With HSE06 hybrid DFT, we obtain for ordered Hf$_{0.5}$Zr$_{0.5}$O$_2$ (Pmn2$_1$) (+1.5% uniaxial strain along [100]) a calculated smallest direct gap of 4.845 eV.

With AM05, we obtain for CrHfAs2 (P-3m1) a density of states N(E) averaged over approximately E$_F$ ± 0.4 eV of 0.486 states/eV per atom and a largest on-site spin moment of 2.814 μ_B.

Calculations on Mn$_2$P (P4/nmm) with DFT-LDA (remark: not the ground state) yield a density of states N(E) averaged over approximately E$_F$ ± 0.2 eV of 0.995 states/eV per atom, a spin polarization ratio near the Fermi energy of -3.91 % and a largest on-site spin moment of 2.585 μ_B. Experimentally, Mn2P (hexagonal, P-62m) has an ordered moment of 0.02 μB (for Mn, 4.2 K, Mn I site).

With PET-OMat-S+D3(BJ) (machine-learned potential), we obtain for MoSTe (Cm) (+1.5% uniaxial strain along [010]) an energy difference ΔE with respect to the unstrained lattice of 2.314 meV atom⁻¹ and a uniaxial tensile stress (negative in compression) of 2.062 GPa.